First-principles data

BaAg2Si2 (space group I4/mmm); BEEF-vdW (remark: without LO-TO splitting); highest phonon wavenumber at q = 0 (without LO–TO splitting) 366 cm⁻¹
YAlSn (space group P-6m2), on the lattice of LaAlSn; DFT (r2SCAN); mean density of states in a window of roughly ±0.2 eV centred on E_F 0.343 states/eV per atom; average Fermi velocity 4.491 10⁵ m/s
PoTe3Se8 (space group P2/m); PET-MAD-S 1.6+D3(BJ) (machine-learned potential); G_VRH 16.04 GPa; aggregate Young's modulus Y (VRH) 40.80 GPa; highest Gamma-point phonon wavenumber of the calculated cell 239.0 cm⁻¹; ΔE_mix vs. R-3m TeSe2 and R-3m PoSe2 0.284 meV/atom; Hill-averaged Poisson ratio 0.272
Mg2Zn2STeSe2 (space group Pmm2); DFT (r2SCAN); formation energy per atom -1.07 eV per atom
MgCd3Se2Te2 (space group Cmm2); DFT (PBEsol) (remark: without LO-TO splitting); highest phonon wavenumber at q = 0 (without LO–TO splitting) 269 cm⁻¹
CdPtAgAu5 (space group Immm); hybrid DFT (HSE06); B_0 141 GPa
BeCd2STe2 (space group I-4m2); DFT (PBEsol); elastic-constant Debye temperature T_D 220.4 K
Bi3InSe6 (space group R3m); optB88-vdW; volume per atom 29.2 Å^3/atom
SrAuCuGe2 (space group I-4m2), +1.5% biaxial strain in the (001) plane; MS-B86bl; volume per atom 20.4 Å^3/atom
La2SeSCl2 (space group Pmn21); DFT (r2SCAN); orientationally averaged effective hole mass (harmonic average) 0.758 m_0; highest Gamma-point phonon wavenumber of the calculated cell 249.9 cm⁻¹; ΔE_mix vs. Pnma LaSeCl and Pnma LaSCl 5.618 meV/atom
CuAl2Se4 (space group P-42m); DFT (PBEsol); stiffness matrix element C33 69.96 GPa; stiffness matrix element C44 26.34 GPa; Hill-averaged Poisson ratio 0.322; polycrystalline longitudinal sound velocity 3.965 km/s; aggregate shear-wave velocity V_S 2.032 km/s; elastic-constant Debye temperature T_D 239.4 K
V5Pd (space group Cmmm), at 4.5 GPa; rev-vdW-DF2; mean density of states in a window of roughly ±0.2 eV centred on E_F 0.900 states/eV per atom
Ta2WO8 (space group Cm); DFT (PBEsol); orientationally averaged effective hole mass (harmonic average) 2.403 m_0
Ba2IrNiO6 (space group Fm-3m); DFT (r2SCAN) (remark: without LO-TO splitting); highest phonon wavenumber at q = 0 (without LO–TO splitting) 707 cm⁻¹
Ni2Ag2SnSb (space group P4mm); OFR2 (remark: doubtful); mean density of states in a window of roughly ±0.2 eV centred on E_F 0.440 states/eV per atom
Ca2IrO3 (space group Immm); hybrid DFT (HSE06); volume per atom 12.9 Å^3/atom